| formula | space group | method | result |
|---|---|---|---|
| cobalt ruthenium indium nitride Co₂RuInN | P4/mmm | r2SCAN | magnetization M 0.0 μB/atom |
| FMnO$_{3}$Ta | P$\bar{1}$ | r²SCAN+U | theoretical bandgap 3.3 eV |
| Cs2MoCl4F2 | C2/m | r²SCAN+U+rVV10 | atomic volume 28 Å^3/atom |
| Ag$_{4}$Au$_{3}$Pt$_{2}$ | C2/m | r2SCAN | Im ε$_{inter}$ at ħω = 3 eV 9.5; Im ε$_{inter}$ at ħω = 5 eV 5.0 |
| Ca$_{2}$MgRhSr | P4/mmm | r2SCAN | orbital-resolved DOS at E$_{F}$ for Sr 4d (eV⁻¹ per Sr atom) 0.92; orbital-resolved DOS at E$_{F}$ for Ca 3d (eV⁻¹ per Ca atom) 0.42; orbital-resolved DOS at E$_{F}$ for Rh 4d (eV⁻¹ per Rh atom) 0.26 |
| Sc3Ru2Pt | P4/mmm | r2SCAN | formation energy -0.9 eV per atom |
| Cu$_{4}$Ga$_{2}$ScZr | P$\bar{6}$m2 | r2SCAN | real part of the dielectric constant at a wavelength of 633 nm 11; ε$_{2}$ at 633 nm 16 |
| Ir$_{4}$SnZn$_{2}$Zr | P4/mmm | r2SCAN | Drude plasma energy ħΩ_p 4.12 eV; root mean square (RMS) electron velocity on the Fermi surface 6.37 ×10⁵ m/s; electrical resistivity times electron MFP 20.0 ×10⁻¹⁶ Ω m²; smallest intraband plasma frequency 3.61 eV; plasma frequency along the direction where it is highest 4.99 eV; ρλ product along the best axis 12.5 ×10⁻¹⁶ Ω m² |
| Ca$_{2}$FeNi$_{3}$P$_{4}$ | P$\bar{4}$m2 | r2SCAN | V$_{zz}$ at the Ca nucleus 0.44 ×10²¹ V/m²; EFG asymmetry parameter η at the Ca site 0.12; unsigned quadrupole coupling constant (QCC) of Ca 0.433 MHz; position of the highest-frequency peak in the calcium NQR spectrum 0.093 MHz; V$_{zz}$ at the Fe nucleus -0.10 ×10²¹ V/m²; EFG asymmetry parameter η at the Fe site 0.00 |
| BaNiPu2S4 | Cmcm | r2SCAN | formation energy -2.0 eV per atom |
| BGa$_{2}$Zr$_{6}$ | P$\bar{6}$2m | r2SCAN | ρλ product along the least favorable axis 24.2 ×10⁻¹⁶ Ω m² |
| YMg3Rh | P21/m | r2SCAN | nearest-neighbour Mg–Rh distance 2.70 angstrom; nearest-neighbour Y–Rh distance 2.76 angstrom |
| CaCoH$_{6}$Rb | F$\bar{4}$3m | r2SCAN | position of the highest-frequency peak in the hydrogen NQR spectrum 0.051 MHz |
| Cl$_{6}$CrMgSn | Cc | r²SCAN+U+rVV10 | atomic volume 25 Å^3/atom |
| HfPt$_{8}$ | I4/mmm | r2SCAN | orbital-resolved DOS at E$_{F}$ for Hf 5d (eV⁻¹ per Hf atom) 0.14; orbital-resolved DOS at E$_{F}$ for Pt 5d (eV⁻¹ per Pt atom) 0.96 |
| Ba2CeCo2O6 | C2/m | r²SCAN+U | conduction-band density-of-states effective mass 39 m₀; effective density of states at the conduction band edge at 300 K 6.1e+21 cm⁻³; spacing of the two lowest conduction bands in the spin channel of the CBM 0.03 eV; effective hole mass 10 m₀; m$_{h}$* (DOS) 8.1 m₀; effective density of states at the valence band edge at 300 K 5.8e+20 cm⁻³ |